Compound; Space group; System; Theory; Remark; Result
Sc₆As₃SeS₂; C2/m, #12; neutral Sc_As center (site 2 of 2), 36-atom cell, from the pure elements; PBEsol; -; formation energy 4.97 eV
Zn₇CdS₆Se₂; Cm, #8; Sb_S center (site 1 of 6), 1 in 12; r²SCAN; -; "length of lattice vector a 26.74 Å; b-axis length 3.918 Å; lattice parameter c 6.778 Å; mean dopant-site bond length (CN = 4) 2.592 Å; change in cell volume per atom 2.295 %"
Sc5FeZn4; P4/mmm; Al substituting for Zn (next to 8 Sc and 6 Zn), 1 in 16; LDA; doubtful: it includes the strain energy of another functional's geometry; substitutional energy -0.33 eV
Ti₂HfC₂N; I4mm, #107; neutral Hᵢ center, 30-atom cell, from the pure elements; r²SCAN; -; formation energy 1.16 eV
Cd8Zn2S2Te5Se3; C2; -; HSE06; doubtful: it includes the strain energy of another functional's geometry; energy of mixing ΔE_mix (reference states: Cd₄ZnSTe₄ and Cd₄ZnSSe₄, both in space group Imm2) 5.562 meV/atom
BaNCOI; Pnma, #62; Si_C center, 1 in 8; r²SCAN; -; substitutional energy 0.84 eV
NiAuSb; F4̄3m, #216; Ag_Au center, 1 in 8; HSE06; -; density of states N(E) averaged over approximately EF ± 0.4 eV 0.413 states/eV per atom
Cu₄Co₃; R3m, #160; (112̄0) surface plane, 3.7 Å film; MEAM (force field); -; surface energy 1.69 J/m^2
Zn₃Au₄Fe; P4/mmm, #123; -; PBEsol; -; "density of states N(E) averaged over approximately EF ± 0.4 eV 0.455 states/eV per atom; spin polarization around the Fermi energy -37.73 %; maximum local spin moment 2.854 μB"
Al₂Sr₃Si₂; Immm, #71; Sn_Si center, 10% Sn; HSE06; -; density of states N(E) averaged over approximately EF ± 0.4 eV 0.245 states/eV per atom
Fe₂CuS₃; Pnma, #62; Cl_S center (next to 2 Cu and 2 Fe), 1 in 12; MS1; -; "spin polarization around the Fermi energy 8.72 %; net spin magnetic moment per cell 3.43 μB; maximum local spin moment 1.700 μB"
SnCdAg₂S₃Se; Cm, #8; Hg_Ag center, 1 in 8; BEEF-vdW; -; calculated energy gap between occupied and unoccupied states 0.000 eV
Al₅CoIr₄; P4/mmm, #123; (110) surface plane, 8.4 Å film; PBEsol; -; "nearest-neighbor distance averaged over all atoms 2.507 Å; film thickness t from the outermost nuclear positions 6.593 Å; shortest interatomic distance 2.377 Å"
NaBTiO4; I-4; -; HSE06; -; calculated energy band gap 5.95 eV
Ni₂Ti₃; P4/mmm, #123; (110) surface plane, 8.4 Å film; mBEEF; -; workfunction 3.94 eV
Pd₂B; Pnnm, #58; Al_Pd center, 1 in 16; HSE06; doubtful: it includes the strain energy of another functional's geometry; substitutional energy 0.88 eV